Calculated properties

In3ScSr2O8 (space group R-3m) by PBEsol => mean electron effective mass 0.32 electron masses